Calculated properties

Compound  Space group  Case  Method  Remark  Result
gas-phase dissociation AlMe3(NCMe) → AlMe2(NCMe) + CH3  -  NCMe: acetonitrile  ωB97M-V//ωB97X-D3(BJ)  not checked against measurements  bond dissociation energy at 0 K 3.20 eV
Ru(0001): cyclo[C(CH3)CH2CH2CH2CH]* → cyclo[C(CH3)CH2CH2CHCH]* + H*  -  -  RPBE//rev-vdW-DF2  not checked against measurements  reaction energy (each species adsorbed separately) -0.30 eV
GaAl7N8  Cm  interstitial B, an ordered alloy  r2SCAN with HSE06 band edges  a lower state may be missing  highest stable charge 3 e; lowest stable charge -1 e
the gas-phase ion-pair formation e⁻ + SnMeF2 → SnF2⁻ + CH3⁺ + e⁻  -  -  ωB97M-V//ωB97X-D3(BJ)  not checked against measurements  thermochemical threshold energy at 0 K 9.43 eV
beta-Ga2O3  C2/m  Ag on Ga's site, on the Ga site with 6 O neighbours at a mean 2.00 Å, net spin 2 μB at charge 0 and 1 μB at charge -1  HISS  -  mass-weighted displacement ΔQ between the charge states (0/-1) 2.08 amu^½ Å; largest displacement of an atom between the charge states (0/-1) 0.27 Å
borophosphosilicate glass (Si28B6P4O75, B:P:Si = 3:2:14)  -  one Cl2 molecule, guest stationary in the most stable position of one cell, its centre 2.73 Å from the nearest atom of the empty glass, nearest guest–host pair Cl–O at 2.93 Å  r2SCAN+rVV10  the glass is a bond-switching model  Bader charge of the molecule 0.02 e; bond length in the molecule 1.979 Å; largest displacement of an atom of the glass 0.24 Å; strain energy of the glass 0.08 eV
Si–O bond cleavage in Si(OH)2F-OSiH3 (a cluster model of SiO2) by HF together with H3O⁺ in aqueous solution  -  3 additional explicit water molecules, 1 M preassociated etchant, associative pathway  ωB97M-V/SMD//B3LYP-D4  this method missed its lab check; the change with temperature is unreliable  Gibbs energy barrier at 80 °C (largest rise from the reactants or any minimum reached first) 64.0 kJ/mol; log10 of the Eyring rate per bond in s⁻¹ (80 °C, 1 mol/L of preassociated etchant) 3.4
low-cristobalite SiO2 (101) facet terminated by single silanols at 4.9/nm²  -  N atom (in C8H19HfN2; bonded to 2 C and Hf) of the adsorbed product of the step O-Hf(NEt2)3* → O-Hf(NEt2)(NEtCHMe)* + HNEt2 (earlier: Hf(NEt2)4 binds at O-H and loses NEt2 as HNEt2), surface coverage 0.61 nm⁻²  HSE06 ΔSCF on r2SCAN+rVV10 geometries  not checked against measurements; the product may have lower forms  core-level N 1s binding-energy shift (relative to N bonded to 2 C and Hf in gaseous Hf(NEt2)4) -0.15 eV
tetragonal Ni2P2Y  I4/mmm  r2SCAN-relaxed structure  r2SCAN + spin-orbit coupling + Boltzmann transport with a constant relaxation time  the same calculation in r2SCAN missed its lab check on Hall coefficients for a constant mean free path  ordinary weak-field Hall coefficient at 295 K (negative if electron-like) (field along a) 1.12 ×10⁻¹⁰ m³/C; ordinary weak-field Hall coefficient at 295 K (negative if electron-like) (field along c) 1.77 ×10⁻¹⁰ m³/C; ordinary weak-field Hall coefficient at 295 K (negative if electron-like) (averaged over directions) 1.34 ×10⁻¹⁰ m³/C
gas-phase reaction Si(NSi2H6)(OMe)3 → Si(OMe)3 + NSi2H6  -  NSi2H6: disilylamido  CCSD(T)//PBE0-D3(BJ)  not checked against measurements  bond dissociation enthalpy at 298 K 521.9 kJ/mol
alpha-alumina  -  Ru_{Al} center, M_tot = 2 μ_B at q = -3, M_tot = 1 μ_B at q = -4, metastable state at q = -3  r2SCAN  one charge is never the lowest (negative U); an unsure charge correction; one vibration describes it poorly; from an extrapolated curve; such values missed their lab check  Huang Rhys factor (charge -4, from the geometry of charge -3) 59
reaction Rh(cyclo[CCH2CH2CHCHCH2CH2CH])(EtCp)* → Rh(EtCp)* + cyclo[CCH2CH2CHCHCH2CH2CH]* on Rh(211)  -  -  harmonic transition-state theory on r2SCAN+rVV10//rev-vdW-DF2  the same calculation in rev-vdW-DF2 missed its lab check on barriers; the saddle is mainly another motion than the bond's breaking; the slab's lower magnetic state isn't used  log10 of the forward rate constant in s⁻¹ (200 °C) 10.2; log10 of the forward rate constant in s⁻¹ (300 °C) 10.6; log10 of the forward rate constant in s⁻¹ (400 °C) 10.9; log10 of the backward rate constant in s⁻¹ (300 °C, per site at unit coverages) -3.5
protolytic elimination of CH3CHCH2 from Rh(CH2CHCH2)3 + HCOOH to form Rh(CH2CHCH2)2(HCOO) in the gas phase  -  -  ωB97M-V//ωB97X-D3(BJ)  this method missed its lab check on activation energies; part of the path wasn't followed, so the barrier may be higher  activation enthalpy at 298 K (from separated reactants, singlet path) 49.9 kJ/mol
insertion Ti(CH3)Cl3(g) + SiH2(g) → Ti(SiH2CH3)Cl3(g)  -  -  CCSD(T)//ωB97X-D3(BJ)  the same calculation in ωB97M-V missed its lab check on activation energies; its basis overbinds saddles with such heavy atoms, so the barrier is probably too low  activation enthalpy at 298 K (from separated reactants, singlet path) -0.9 kJ/mol
perovskite-phase BaSnO3  -  I4/mcm phase, no external stress, a ≤ b ≤ c in pseudocubic notation  LDA  the same calculation in PBEsol on the r2SCAN+rVV10 structure missed its lab check; its symmetry isn't settled  optical permittivity along a 4.78; optical permittivity along b 4.78; optical permittivity along c 4.78
m-hafnium oxide  -  Co_{i} center, spin state with total moment 1 μB for defect charge -2 and 0 μB for defect charge -3  HSE06  one charge is never the lowest (negative U); may be a broken-symmetry spin state; the host also self-traps holes; such energies were too low in their lab check  vertical emission energy if radiative (hole capture at charge -3) 4.58 eV
non-crystalline InGaZnO4 formed by cooling at 270 kelvin per picosecond  -  Ga atom (neighbours O at 1.85, 1.90, 1.97 and 2.02 Å; H at 1.72 Å; nearest metal Ga at 2.88 Å; 1.72 Å from the defect) at interstitial H (charge -1; as H on metal; nearest metals Ga at 1.7 Å, In at 2.0 Å, In at 2.7 Å, Ga at 3.1 Å and Ga at 3.1 Å)  LAK on r2SCAN geometries  such values missed their lab check; a learned potential made the glass; usually not the lowest form at this charge  quadrupole coupling C_Q of ⁷¹Ga 6.2 MHz; field-gradient asymmetry η 0.54
gaseous WH2F4  -  name: tetrafluorodihydridotungsten  ωB97X-D3(BJ)  -  H-W-H angle 64 degrees
amorphous In-Zn oxide (In:Zn = 2:1)  -  O atom (bonded to 3 In and 1 Zn at 2.09 to 2.22 Å), defect-free, quenched sample 2  r2SCAN  such values missed their lab check; a learned potential made the glass  quadrupole coupling C_Q of ¹⁷O 1.25 MHz; field-gradient asymmetry η 0.58
amorphous Si3N4 with 4.3 NH2 and 4.3 NH per nm²  -  reaction N-H* + Hf(NO3)4 → N-Hf(NO3)3* + HNO3 at a full inhibitor layer of acetylacetone (enol) (bound by Hacac + NH2* → C5H7O2* + NH3; 3.4 per nm²), less one molecule per cell,, 1.16 nm² cell  rev-vdW-DF2//r2SCAN+rVV10  not checked against measurements; from a constrained structure, not a true saddle; its edge-sharing tetrahedra may be unusually reactive; one patch of a glass that a learned potential made; the slab has a lower form; the true top may be higher  transition-state energy (relative to the separated reactants) 1.31 eV; activation barrier (from the adsorbed state) 2.82 eV; shift of the transition-state energy by the inhibitor (inhibited less uninhibited surface, each at its best site) 1.88 eV
dimerized Si(100)-(2×1) slab bearing one NH2 per dimer along one side of the row and one H per dimer along the other  -  aniline adsorbed, simulation cell cross-section 1.18 nm²  optB88-vdW//r2SCAN+rVV10  not checked against measurements  molecular adsorption energy (negative if bound) -0.76 eV
Al3Ti(110) slab with one B atom substituted at the Ti site 1.3 Å below its Al-terminated surface  -  relaxed B position: off-site  BEEF-vdW on rescaled rev-vdW-DF2 geometries  the same calculation in rev-vdW-DF2 missed its lab check on pure metals; metastable, as a structure with a displaced host atom lies lower  substitution energy (B taken from gaseous BH3 minus 3/2 H2, Ti returned to solid Ti) 2.42 eV; segregation energy (from the like site 4.0 Å deep, negative if this site is favored) 0.02 eV
bare TiN(100) versus amorphous Al2O3 with 7.2 OH per nm²  -  initial uptake of bis(ethylbenzene)molybdenum after the inhibitor butanal (100 Pa; a full layer wherever it stays), precursor at 10 Pa  transition-state theory on rev-vdW-DF2//r2SCAN+rVV10 (no better than guessing on published processes)  this method missed its lab check on sticking probabilities; first steps on ideal surfaces, not a film's selectivity; one patch of a glass that a learned potential made; the slab has a lower form; this approach missed its lab check on selectivity; uptake on Al2O3 is rough; uptake on TiN(100) is rough  log10 of the uptake rate on TiN(100) over that on Al2O3 (150 °C) -44.6
amorphous In-Ga-Zn oxide (In:Ga:Zn = 2:1:1)  -  O atom (bonded to 3 In and 1 Ga; 2.75 Å from the defect) at interstitial H (charge -1; as H on metal; nearest metals Zn at 1.5 Å, Ga at 2.1 Å, In at 2.6 Å, In at 3.2 Å and Ga at 3.5 Å)  r2SCAN  such values missed their lab check; a learned potential made the glass; usually not the lowest form at this charge; the sign means little, as η is near 1  quadrupole coupling C_Q of ¹⁷O -2.55 MHz; field-gradient asymmetry η 0.94
N(CH3)2 adsorbed on Mo(321)  -  cell cross-section 1.11 nm^2  r2SCAN+rVV10//rev-vdW-DF2  a forced packing, past saturation  mean formation energy per adsorbate (7.2 per nm², against CH4(g), NH3(g) and H2(g)) 1.62 eV; mean formation energy per adsorbate (8.1 per nm², against CH4(g), NH3(g) and H2(g)) 2.16 eV
clean TiN(100) surface  -  reaction [C6H4N3]* + Ru(EtCp)2 → EtCp* + [C6H4N3]Ru(EtCp)* (Ru(EtCp)2 = bis(ethylcyclopentadienyl)ruthenium) at a full inhibitor layer of benzotriazole (bound by benzotriazole → C6H4N3* + ½ H2; 5.0 per nm²), less one molecule per cell,, 10 Pa gas pressure, 1.78 nm² cell  transition-state theory on r2SCAN+rVV10  not checked against measurements; from a constrained structure, not a true saddle; the final products' energy is unknown; with estimated vibrations  log10 of the net rate per site in s⁻¹, ignoring competing reactions (150 °C) -103.7; log10 of the net rate per site in s⁻¹, ignoring competing reactions (250 °C) -84.1; log10 of the net rate per site in s⁻¹, ignoring competing reactions (350 °C) -70.7
wurtzite GaN  P63mc  F on N's site next to a vacancy of Ga, charge +2, spin 3/2, about Cs symmetry, nucleus: N with 3 Ga at 1.93 to 1.94 Å, with the most spin, mean of 3 alike  HSE06  a state with opposed spins is lower; the ground state is unsure  net p spin on the atom (in its PAW sphere) 0.549 electrons
CH3COCHCOCH3 adsorbate layer on the iridium (211) surface  -  1.09 nm² cell, acac: acetylacetonate  RPBE//rev-vdW-DF2  not checked against measurements  mean formation energy per adsorbate (0.9 per nm², against CH4(g), H2O(g) and H2(g)) 5.29 eV; mean formation energy per adsorbate (1.8 per nm², against CH4(g), H2O(g) and H2(g)) 5.41 eV; mean formation energy per adsorbate (2.7 per nm², against CH4(g), H2O(g) and H2(g)) 5.97 eV; mean formation energy per adsorbate (3.7 per nm², against CH4(g), H2O(g) and H2(g)) 6.91 eV
amorphous In-Ga-Zn oxide (In:Ga:Zn = 1:1:4)  -  O atom (bonded to 1 In and 3 Zn at 1.90 to 2.46 Å), defect-free, quenched sample 1  r2SCAN with semicore states  such values missed their lab check; a learned potential made the glass  quadrupole coupling C_Q of ¹⁷O 2.37 MHz
NiSi(010) (clean surface, Pnma indexing, b = shortest axis)  -  F atom (bonded to Si of the surface) of reacted BF3 (split into BF2 (on Si) and F (on Si)), surface coverage 0.89 nm⁻²  PBEsol ΔSCF on r2SCAN+rVV10 geometries  its lab check passed, but had no case like this; the thin slab distorts; the surface is metastable, as it has a lower form; other products may be lower  core-level F 1s binding energy (from the Fermi level, calibrated to one measured line) 685.04 eV
AlF3 bulk phase  R-3c  etch reaction AlF3(s) + 2 C2H6(g) → AlF(C2H5)2(g) + 2 HF(g)  HSE06-D3(BJ)//r2SCAN+rVV10  only r2SCAN+rVV10 has a lab check's verdict  overall reaction energy per atom removed 6.88 eV
3C-SiC  F-43m  interstitial H, charge -1, no free-carrier scattering, 1e20 defects/cm³, 300 K, relaxation-time approximation  HSE06 (partly with r2SCAN force constants) + T-matrix and Boltzmann transport  the same calculation in r2SCAN missed its lab check on dopants that give free carriers; the defect's scattering is probably a little low; may not be converged in the phonon mesh  phonon frequency (below which 50% of the heat is carried) 3.9 THz; phonon mean free path (below which 50% of the heat is carried) 980 nm